- zincite (zinc oxide), substitutional Tc on the Zn site, charge +1, spin 2, about Cs symmetry, nucleus: Zn with 4 O at 1.95 to 1.96 Å, 3.41 Å from the atom with the most spin, mean of 2 alike: DD-PBE0 on HSE06 geometries (remark: the isotropic part lacks core polarization) ⁶⁷Zn isotropic hyperfine interaction A_iso 2.95 MHz, ⁶⁷Zn dipolar hyperfine coupling T (A∥ = a_iso + 2T) 0.25 MHz